DFT results

Within DFT-r2SCAN, orthorhombic Fe1 Ge1 Mn1 (Pnma, no. 62) is found to have a maximum local magnetic moment of 3.37 μB, a J_s of 1.58 T, a magnitude of the spin polarization at the Fermi level of 8 % and an energy gain of the FM state over the most stable alternative spin configuration of 100 meV per magnetic atom. Within r²SCAN+rVV10, monoclinic diamminenickel(II) iodide (Ni(NH3)2I2) (Cm, no. 8) is found to have a maximum local magnetic moment of 1.40 μB, a J_s of 0.00 T and an energy gain of the FM state over the most stable alternative spin configuration of -63.7 meV per magnetic atom. orthorhombic Cr1 S3 Y1 (Pnma, no. 62) was studied in DFT-r2SCAN, where its maximum local magnetic moment equals 2.73 μB, its J_s equals 0.37 T and its energy gain of the FM state over the most stable alternative spin configuration equals 1 meV per magnetic atom. tetragonal Br4 Cr1 Tl2 (P4/mmm, no. 123) was studied in r²SCAN+U+rVV10, where its maximum local magnetic moment equals 3.51 μB, its J_s equals 0.00 T and its energy gain of the FM state over the most stable alternative spin configuration equals -19 meV per magnetic atom.